Computed values

We ran r²SCAN on φ-AgIn₂ and found that its lattice constant a is 6.857 Å and its lattice constant c is 5.741 Å. When it is measured, a = 6.883, c = 5.615 Å (CuAl2 type).

When Sb substituting for P in a sheet of YPSe4 (1 in 6) is calculated with r²SCAN, the lattice constant a is 6.759 Å, the b is 6.964 Å, the separation of the outermost nuclei along the surface normal is 5.735 Å, the mean distance between the dopant and its 4 nearest neighbours is 2.484 Å and the relative variation of the area per atom is 1.670 %.

We ran r²SCAN on Ta substituting for Al (TaAl) (site 5 of 5) in titanium trialuminide (I4/mmm) (8.33% Ta) and found that its lattice constant a is 3.884 Å, its lattice constant c is 33.52 Å, its mean distance between the dopant and its 12 nearest neighbours is 2.831 Å and its ΔV/V (per-atom volumes) is 1.390 %.

When Se substituting for Te (SeTe) in WC-type zirconium monotelluride (1 in 18) is calculated with r²SCAN, the lattice constant a is 3.793 Å, the lattice constant c is 3.859 Å, the mean distance between the dopant and its 6 nearest neighbours is 2.843 Å and the ΔV/V (per-atom volumes) is -0.897 %.

When Mg₄Ta₃TiN₈ (R-3m) is calculated with r²SCAN, the lattice constant a is 6.079 Å and the lattice constant c is 15.36 Å.

When Ti substituting for Cr (Ti_Cr) (next to 8 Cr) in V₃Cr₄ (R-3) (1 in 16) is calculated with r²SCAN, the lattice constant a is 10.85 Å, the lattice constant c is 5.022 Å, the mean distance between the dopant and its 8 nearest neighbours is 2.557 Å and the ΔV/V (per-atom volumes) is 1.444 %.

When ordered AlP₀.₈Sb₀.₂ (Cm) is calculated with r²SCAN, the lattice constant a is 6.869 Å, the b is 3.966 Å and the lattice constant c is 16.41 Å.

When Sr₄HgPb₂ (R-3m) is calculated with r²SCAN, the lattice constant a is 5.717 Å, the lattice constant c is 27.99 Å, the mass density is 6.070 g/cm³, the average nearest-neighbor distance ⟨d_NN⟩ is 3.475 Å and the closest atom–atom distance is 3.465 Å.